First-principles data

| Compound | Case | Functional | Remark | Result |
|---|---|---|---|---|
| amorphous Si<sub>0.79</sub>Ta<sub>0.16</sub>Sc<sub>0.05</sub>O<sub>2.055</sub> | - | hybrid DFT (HSE06) | a learned potential made the glass | calculated bandgap with tail states 5.659 eV |
| amorphous Si74Sr26 oxide | - | r2SCAN+rVV10 | a learned potential made the glass; this method failed its lab check; its conductivities tend to be low | κ<sub>AF</sub> at 100 K 0.370 W/(m K); κ<sub>AF</sub> at 150 K 0.490 W/(m K); κ<sub>AF</sub> at 200 K 0.575 W/(m K); κ<sub>AF</sub> at 250 K 0.636 W/(m K); κ<sub>AF</sub> at 400 K 0.751 W/(m K); κ<sub>AF</sub> at 500 K 0.794 W/(m K) |
| amorphous HfO<sub>x</sub>N<sub>y</sub> (O:N = 57:43) | - | r2SCAN+rVV10 | a learned potential made the glass | harmonic heat capacity at 100 K 0.109 J/(g K); harmonic heat capacity at 150 K 0.156 J/(g K); harmonic heat capacity at 200 K 0.195 J/(g K); harmonic heat capacity at 250 K 0.224 J/(g K); harmonic heat capacity at 300 K 0.245 J/(g K); harmonic heat capacity at 400 K 0.273 J/(g K) |
| amorphous In19Ge10S71 | - | r2SCAN+rVV10 | a learned potential made the glass | mass density ρ<sub>m</sub> 3.362 g/cc; E-modulus 25.588 GPa; ⟨CN⟩ 2.973; mean bond length 2.403 Å; energy of formation -0.331 eV per atom |
| amorphous W–O (25 at.% W and 75 at.% O) | holes trapped by the film itself, mean value for the sites sampled | hybrid DFT (HSE06) | this method failed its lab check; a learned potential made the glass | (2+/1+) double donor level above the valence band 1.96 eV; (2+/1+) double donor level below the conduction band 1.80 eV; (1+/0) donor level above the valence band 0.99 eV; (1+/0) donor level below the conduction band 2.78 eV; (2+/0) transition level above the valence band 1.47 eV; (2+/0) transition level below the conduction band 2.29 eV |
| amorphous Hf<sub>0.68</sub>Zr<sub>0.17</sub>Al<sub>0.1</sub>Si<sub>0.05</sub>O<sub>1.95</sub> | - | r2SCAN+rVV10 | a learned potential made the glass | electronic dielectric constant ε<sub>el</sub> 4.32; static dielectric constant ε<sub>0</sub> 19.0 |
| amorphous Ge<sub>0.34</sub>Sb<sub>0.36</sub>Te<sub>0.3</sub> | - | r2SCAN+rVV10 | a learned potential made the glass; its conductivities tend to be high | Cahill–Pohl κ<sub>min</sub> at 300 K 0.33 W/(m K); Cahill-Pohl lower limit to the thermal conductivity at high T 0.33 W/(m K); longitudinal wave velocity 2.75 km/s; transverse elastic wave velocity 1.54 km/s |
| amorphous Al–N–O (42.9 at.% Al, 14.3 at.% N and 42.9 at.% O) | - | r2SCAN+rVV10 | a learned potential made the glass | dens. 3.15 g/cc |
| amorphous HfYAlO<sub>x</sub>N<sub>y</sub> (Hf:Y:Al = 51:28:21, O:N = 53:47) | - | r2SCAN with HSE06's shift | a learned potential made the glass | calculated optical band gap E<sub>g</sub> from the Tauc plot 3.466 eV; n at 633 nm 2.300 |
| amorphous Si-H (12 at.% H, balance Si, ρ = 2.258 g/cm³) | - | r2SCAN+rVV10 | a learned potential made the glass; this method failed its lab check; its conductivities tend to be low | κ<sub>AF</sub> at 100 K 0.415 W/(m K); κ<sub>AF</sub> at 150 K 0.541 W/(m K); κ<sub>AF</sub> at 200 K 0.613 W/(m K); κ<sub>AF</sub> at 250 K 0.657 W/(m K); κ<sub>AF</sub> at 400 K 0.714 W/(m K); κ<sub>AF</sub> at 500 K 0.730 W/(m K) |
| amorphous GeO2 | Bi on Ge's site | hybrid DFT (HSE06) | this method missed its lab check; a learned potential made the glass | SD of vertical charge transition level from E<sub>VBM</sub> across defect sites (q: +1 → 0) 0.35 eV; SD of vertical charge transition level from E<sub>VBM</sub> across defect sites (q: 0 → +1) 0.35 eV; SD of vertical charge transition level from E<sub>VBM</sub> across defect sites (q: 0 → -1) 0.35 eV; SD of vertical charge transition level from E<sub>VBM</sub> across defect sites (q: -1 → 0) 0.61 eV |
| amorphous Zn<sub>0.77</sub>Ge<sub>0.13</sub>W<sub>0.1</sub>O<sub>1.33</sub> | - | r2SCAN+rVV10 | a learned potential made the glass; this method failed its lab check; its conductivities tend to be low | κ at 300 K in the Allen-Feldman model 0.677 W/(m K); thermal diffusivity coefficient at 300 K 0.261 mm²/s |